Simulation summary

hybrid DFT (HSE06) gives Cs2LiInF6 (R-3m) a calculated band gap of 7.75 eV.

r2SCAN+rVV10 predicts that Ra(PF₆)₂ (R3̄m) has a magnetization M of 0.00 μB per atom.